DFT results

When the (100) surface plane of Ba4SbTe2Br (I4/mmm, no. 139) (3.4 Å film) is calculated with HSE06 hybrid DFT, the average nearest-neighbor distance ⟨dNN⟩ is 3.358 Å, the slab thickness d between the centres of the outermost atoms is 0.000 Å and the shortest interatomic distance is 3.267 Å.
We ran r2SCAN meta-GGA on a neutral Si vacancy (site 1 of 13) in Sn3Si13 (R3m) (48-atom cell) and found that its average outward relaxation of the first-neighbor shell around the defect is -0.355 Å and its maximum host-atom displacement is 0.430 Å.
We ran HISS on rhombohedral LaGaO3 (R-3c) and found that its calculated max. energy gap near EF is 6.778 eV and its calculated HOMO-LUMO gap is 6.778 eV. Experimentally, LaGaO3 (orthorhombic perovskite, Pnma) has a band gap of 4.4 eV.
When ZrPt2S2Se4 (Cm) is calculated with HSE06+D3, the calculated Eg (direct) is 1.521 eV.
We ran DSH on a Pt_Ag center in AgNCO (P21/m, no. 11) (1 in 8) and found that its calculated max. energy gap near EF is 2.762 eV, its calculated HOMO-LUMO gap is 2.663 eV, its total magnetic moment per cell is 1 Bohr magnetons and its largest local spin magnetic moment μ_spin is 0.397 Bohr magnetons.
We ran r2SCAN meta-GGA on Ru4Ir3RhCo6 (Pm, no. 6) and found that its net spin moment is 0.9 Bohr magnetons per atom.
We ran r2SCAN meta-GGA on the (110) surface of Fr2Ni3Te4 (Fmmm) (8.6 Å film) and found that its average nearest-neighbor distance ⟨dNN⟩ is 2.752 Å, its slab thickness d between the centres of the outermost atoms is 7.898 Å and its shortest interatomic distance is 2.311 Å.
We ran DFT (PBEsol) on the (010) surface of W2Mo2Co (Cm) (4.7 Å film) and found that its work function φ is 4.1 eV.
When the (100) surface plane of CaY2As2 (P4/mbm, no. 127) (11.6 Å film) is calculated with r2SCAN meta-GGA, the average nearest-neighbor distance ⟨dNN⟩ is 2.854 Å, the slab thickness d between the centres of the outermost atoms is 10.07 Å and the shortest interatomic distance is 2.798 Å.
When a Cl_S center in V5S4 (I4/m, no. 87) (1 in 12) is calculated with DFT (PBEsol), the substitutional energy is 1.7 eV.
When the (100) surface plane of BaIn2Te4 (I422, no. 97) (8.5 Å film) is calculated with HSE06 hybrid DFT, the specific surface energy is 0.2 J/m².
We ran r2SCAN meta-GGA on Zn substituting for Al (12-fold site) in ZrRhAl5 (P4/mmm) (2.5% Zn) and found that its density of states N(E) averaged over approximately EF ± 0.4 eV is 0.280 states/eV per atom.